Simulation summary

Q: What does r2SCAN meta-GGA give for beta-TiCl$_3$?
A: The minimum plasma frequency over polarization directions is 0.32 eV, the flat-surface solar absorptance is 76 %, the quasi-static Q$_{LSPR}$ (−ε$_1$/ε$_2$) at 633 nm is 0.00, the reflectance R at λ = 633 nm is 9 % and the ΔR between polarizations at 633 nm is 13 points.

Task: estimate the r2SCAN with spin-orbit coupling result for 3R-GaAgO$_2$ (temperature: 300, doping: 20).
Answer: electron conductivity effective mass m*$_c$ (n = 10²⁰ cm⁻³, T = 300 K) 0.40 mₑ, (S²σ)_max for electron doping (CRTA, τ = 10 fs, T = 300 K) 2.6 μW/(cm K²), peak thermoelectric power factor (PF) for electrons along the most favorable axis at 300 K with a constant relaxation time of 10 fs 3.9 μW/(cm K²), p-type conductivity mass at 300 K and a doping level of 10²⁰ cm⁻³ 1.02 mₑ, (S²σ)_max for hole doping (CRTA, τ = 10 fs, T = 300 K) 44.6 μW/(cm K²) and (S²σ)_max for hole doping along the highest-PF axis (CRTA, τ = 10 fs, T = 300 K) 47.8 μW/(cm K²)

Task: estimate the r2SCAN meta-GGA result for ScInF6 (space group Fm-3m, cubic).
Answer: enthalpy of formation -3.52 eV atom⁻¹

Task: estimate the r2SCAN+D4 result for AsTeI (space group P3m1).
Answer: mass per unit volume 5.65 g/cm^3